Computed values

Within ωB97M-V/C-PCM//B3LYP-D4, Si-O bond breaking by H3PO4 in the water-solvated Si(CH3)F2-OSiH3 cluster model of a low-permittivity organosilicate (3 additional explicit water molecules, 1 M etchant, associative mechanism) (remark: this method missed its lab check) is found to have a Gibbs free energy of the reactant complex relative to the separated reactants at 25 °C of 39.3 kJ mol⁻¹, a Gibbs energy of activation Δ‡G for TS1 measured from the isolated reactants (formation of the Si-O bond, 25 °C) of 53.5 kJ mol⁻¹, a Gibbs free energy at 25 °C of adduct intermediate Int1 referenced to the infinitely separated reactants of 48.6 kJ mol⁻¹, a relative free energy of the second transition structure (H transfer) at 25 °C, with the sum of the isolated reactants set to zero of 71.2 kJ mol⁻¹, a relative Gibbs energy of the adduct INT2 (25 °C, separated reactants as zero) of 63.4 kJ mol⁻¹ and a ΔG_PC relative to isolated reactants (T = 25 °C) of 38.6 kJ mol⁻¹.

The band of the bend of OH bonded to Hf and Si (one mode per cell) at the reacting site before the step O-HfCl3* + H2 → O-HfHCl2* + HCl (earlier: HfCl4 binds at O-H and loses Cl as HCl) on α-cristobalite SiO2(101) with 4.9 single silanols per nm² (1.6 nm² cell) was studied in HSE06-D3(BJ) (remark: not checked against measurements), where its infrared band strength per cell for out-of-plane polarisation equals 140 km/mol.

Within LAK on r2SCAN geometries, an O atom (neighbours In at 2.14 Å (which has 4 O), In at 2.14 Å (4 O), In at 2.17 Å (6 O), Zn at 2.19 Å (4 O); 1.96 Å from the defect) at an O vacancy holding one H (charge -1; as H on metal; the missing O was bonded to 3 In and 1 Zn; nearest metals In at 2.0 Å, Zn at 2.2 Å, In at 2.3 Å, In at 2.3 Å and Ga at 3.0 Å) in a-InGaZnO (In:Ga:Zn = 3:1:1) (remark: such values missed their lab check; a learned potential made the glass; it may ionize in a larger cell; metals trap two of the electrons, and in HSE06 such forms are almost never as stable as charge +1; includes a lasting rearrangement of the glass) is found to have a ¹⁷O quadrupolar coupling constant C_Q of -2.11 MHz and a quadrupole asymmetry parameter η of 0.81.

Within PBEsol on r2SCAN+rVV10 geometries, a free-standing (110)-cut membrane of rutile-structured GeO2 (P42/mnm) comprising 6 cationic layers (unpassivated slab, 2×1 in-plane supercell, 1 Si in place of Ge per 36 Å², dopants in the second cation plane) (remark: not checked against measurements) is found to have a solution energy (taking up α-cristobalite and giving off rutile GeO2) of 0.337 eV per Si and a change in vacuum-level discontinuity on dopant incorporation (surface near the dopants minus remote surface) of 0.06 eV.